We ran PET-OMat-S (machine-learned potential) on PtPd$_{2}$Ag$_{6}$ intermetallic [C2/m, No. 12] (remark: without LO-TO splitting) and found that its highest phonon wavenumber at q = 0 (without LO–TO splitting) is 171 1/cm.
We ran r²SCAN on Ba$_{2}$Mg$_{6}$SiGe$_{2}$ [Amm2, No. 38] and found that its ρ is 3.432 g/cm³, its average nearest-neighbor distance ⟨d$_{NN}$⟩ is 2.879 Å, its lattice parameter a is 4.617 Å, its unit cell dimension b is 14.69 Å, its c lattice constant is 8.474 Å and its average distance between Ge and its 5 nearest neighbours is 2.798 Å.
We ran r²SCAN on Sr4TaSbN2O6 [Amm2] and found that its energy of mixing ΔE$_{mix}$ (reference states: Sr$_{2}$TaNO$_{3}$ and Sr$_{2}$SbNO$_{3}$, both in space group Cmcm) is -28.52 meV/atom.
We ran HSE on a substitutional As impurity at the N site (site 3 of 3) in magnesium molybdenum nitride Mg$_{3}$MoN$_{4}$ [Pmn2$_{1}$, No. 31] (1 in 16) and found that its calculated largest E$_{g}$ near the Fermi energy is 3.007 eV and its calculated energy separation between the highest filled and lowest empty states is 3.007 eV.